Task: estimate the DFT (r2SCAN) result for Pt₂SnSi₂ (P6₃/mmc, No. 194).
Answer: density of states within about 0.4 eV of the Fermi energy 0.283 states/eV per atom

Q: What does r2SCAN+SOC give for a neutral vacant Cu site (Vac_Cu) in AuCuIn₄ (P4/mmm, No. 123) (simulation box of 24 atoms)?
A: The density of states within about 0.4 eV of the Fermi energy is 0.333 states/eV per atom.

Task: estimate the DFT (r2SCAN) result for a neutral vacant Sb site (Vac_Sb) (site 1 of 2) in BaSb (P6̄2m, No. 189) (simulation box of 36 atoms).
Answer: maximum host-atom displacement 0.608 Å

Q: What does PET-MAD-S 1.6 (machine-learned potential) give for TaRh (P2/m, No. 10) (remark: without LO-TO splitting)?
A: The ω_max(Γ) is 193 cm^-1.